Simulation summary

Formula; Method; Result
the insertion of SiHCl into H3C-SnH3; CCSD(T) at the basis limit; "energy barrier of the insertion reaction 41.70 kJ mol⁻¹; overall reaction energy -231.71 kJ mol⁻¹; singlet-to-triplet excitation energy of the inserting species 148.18 kJ mol⁻¹"
+2%-strained rhodium (111) surface with adsorbed O atoms; PET-MAD (a learned potential); "adsorption energy of oxygen at a coverage of 1/4 ML -3.10 eV; differential O adsorption energy from 1/4 to 1/2 ML -2.54 eV; adsorption energy of oxygen on increasing the coverage from 1/2 to 1 ML -1.61 eV; frequency of the oxygen vibration normal to the surface at 1/4 ML coverage 491 cm-1"
As for Si in plane 1 (site 4, with 3 Ti and 3 Si as neighbours) at a contact of amorphous Ti0.50Si0.50 on Si, wide sample 1; r2SCAN (VASP, relaxed, force limit: 0.01); "segregation energy relative to the bulk -0.529 eV; electron barrier height shift -0.037 eV; extra volume due to the impurity atom 4.15 Å3"
Ga_Si defect at film site 13 of Si/a-Ti0.50Si0.50 interface sample 8 (coordination environment: 6 Ti, 1 Si); HSE06 + SOC; "segregation energy relative to the bulk -0.892 eV; electron barrier height shift 0.0462 eV"
Cu Σ3(111) with substitutional S at one expanded GB site and a vacancy at one compressed GB site in a cell of 7 times the boundary area; r2SCAN (CP2K, on a learned potential's structure); specific resistance AR 0.4083 fΩ m²
oxygen jump along the Si⁴⁺-NH-Si⁴⁺ bridge in model G of amorphous SiO2 (NH in place of the bridging oxygen, across site 21, Si-O-Si bond angle of 130°); PET-MAD (a learned potential, repeats: 2x2x1); "formation energy E_f relative to the atom in bulk crystalline Si 2.54 eV; migration energy barrier 1.29 eV"
a Σ17(410) grain boundary in Cu with its roomy atom taken out; PET-MAD (a learned potential); "segregation energy per point defect 0.0959 eV; specific grain-boundary energy 1.74 J/m2; grain boundary excess volume 0.757 Å"
Al_Si at the a-Ti0.50Si0.50/Si contact (plane 4, site 8, 4 Si neighbours, wide sample 7); r2SCAN (VASP, relaxed); "segregation energy relative to the bulk -0.599 eV; electron barrier height shift 0.367 eV; extra volume due to the impurity atom 2.28 Å3"
Ga for Si in plane 4 (site 1, with 4 Si as neighbours) at a contact of amorphous Zr0.50Si0.50 on Si, sample 1; r2SCAN (VASP, relaxed); "segregation energy relative to the bulk -0.131 eV; electron barrier height shift 0.677 eV; extra volume due to the impurity atom -0.0458 Å3"
O2 on a monolayer of Rh on Ru(0001), with oxygen at 1/2 ML; PET-MAD (a learned potential); "O2 dissociation energy barrier ΔE‡ 0.00 eV; energy of dissociative adsorption of O2 -3.14 eV"
O/W(110) system after a total O2 exposure of 1.5 L at T = 200 K; PET-MAD (a learned potential); "adsorption energy of the last O atoms added -4.90 eV; mean adsorption energy of oxygen -4.79 eV"
O adsorbed on a Mo/Re/Mo(110) sandwich structure strained by +6%; PET-MAD (a learned potential); "adsorption energy of oxygen at a coverage of 1/4 ML -5.37 eV; differential O adsorption energy from 1/4 to 1/2 ML -5.03 eV; adsorption energy of oxygen on increasing the coverage from 1/2 to 1 ML -4.42 eV; frequency of the oxygen vibration normal to the surface at 1/4 ML coverage 457 cm-1"
silicon atom hopping along the O-Si⁴⁺-O linkage in model A of the amorphous SiO2 network (around site 80, Si-O-Si bond angles of 138° and 171°); PET-MAD (a learned potential); "formation energy E_f relative to the atom in bulk crystalline Si 3.74 eV; total-energy change for the migration step 0.204 eV"
oxygen on Ru(0001), after 30 L of O2 at 400 K; kinetic Monte Carlo on BEEF-vdW (Quantum ESPRESSO); Θ(O) 0.73 ML
S diffusion via Sn(Si¹⁺ site)→Se(O site)→Ge(Si⁴⁺ site) in Si(111)/SiO2 interface model C (across 30, ∠Si–O–Si = 144°); r2SCAN (VASP, relaxed, arrangements: 3, test path: True); "total-energy change for the migration step 0.00780 eV; migration energy barrier 0.966 eV"
P dopant occupying Si site 4 in plane 2 of an amorphous Ti0.50Si0.50 contact to Si (3 Ti and 3 Si nearest neighbors, sample 17); HSE06 + SOC; "segregation energy relative to the bulk -0.585 eV; electron barrier height shift -0.180 eV"